With r2SCAN, for the best-conducting or the mean polarisation, we obtain for HfScN2 (R-3m, #166) a lowest plasmon energy (best-conducting or mean polarization) of 2.52 eV.
Calculations on KF5 (Fmm2, #42) with vdW-DF3-opt2 yield a ρ of 2.53 g cm⁻³.
Calculations on SnCs2GeI6 (Amm2, #38) with r2SCAN+rVV10 yield a mean atomic volume of 44.6 Å³/atom.
Calculations on ZnMg3O4 (I4/mmm, #139) with r2SCAN yield an electron DOS mass of 0.34 m₀, a smallest principal value of the conduction-band effective mass tensor of 0.33 m₀, a maximum directional electron effective mass of 0.36 m₀, an interband spacing to the next-higher band at the electron band edge of 4.75 eV, a valence-band DOS effective mass of 3.21 m₀ and a minimum eigenvalue of the hole effective-mass tensor of 0.57 m₀.
With an optimally tuned hybrid (PBE-based), we obtain for AgSb2Se3Cl (P2_1/m, #11) a tuned fraction of short-range exact exchange of 20.7 % and a spread of the Wannier function used for tuning of 3.91 Å².
With r2SCAN+rVV10, we obtain for Tl4V2O6(OH)2·H2O (C2, #5) a computed smallest valence-to-conduction band separation at the same k-point of 3.09 eV.
With r2SCAN+rVV10, we obtain for K3BP2 (Immm) a computed VBM–CBM gap of 1.93 eV.
Calculations on Tl7Sr (Fm-3m, #225) (wavelength: 532, thickness: 10) with PBEsol, for the best-conducting or the mean polarisation yield a lowest plasmon energy (best-conducting or mean polarization) of 10.03 eV.
With r2SCAN+rVV10, we obtain for cubic perovskite YbCsF3 (Pm-3m, #221) a mean atomic volume of 19.0 Å³/atom.
With r2SCAN+rVV10, we obtain for Al2Pd (Fm-3m, #225) a mean atomic volume of 17.0 Å³/atom.
With r2SCAN+rVV10, we obtain for NbIrO2Cl4 (C2/m, #12) a computed VBM–CBM gap of 0.89 eV.
With r2SCAN+rVV10, we obtain for Pb12MoS2 (P-3m1, #164) an E_form of -0.14 eV/atom.